Simulation summary

- Hf2ZrIrAu2Ga3 (Amm2), 193Ir Mössbauer spectrum: r2SCAN Ir isomer shift δ (vs. Ir metal) 0.99 mm/s